Computed values

When SiH2N(CH3)2 adsorbed on the silicon-terminated (021) face of the C49 polymorph of TiSi2 (a axis shortest, b axis longest) is calculated with rev-vdW-DF2, the longest Si-H bond length within the adsorbate is 1.61 Å. We ran rev-vdW-DF2 on Si2H6* on (CH3)3CN-precovered Mo(110), 1.7 (CH3)3CN nm⁻² (supercell area of 1.75 nm²) (remark: an adsorbed state may be short-lived; only a state on top of the layer, and a chemisorbed one may have been missed; it may split as it lands) and found that its longest Si-H bond length within the adsorbate is 1.50 Å and its Si-Si bond length within the adsorbate is 2.35 Å. We ran rev-vdW-DF2 on the SiH2OC(CF3)(CHC(CF3)(O)) surface species on Cu(111) (remark: some starts fell apart, so it may be short-lived) and found that its longest Si-H bond length within the adsorbate is 1.58 Å and its longest C-F bond length within the adsorbate is 1.36 Å.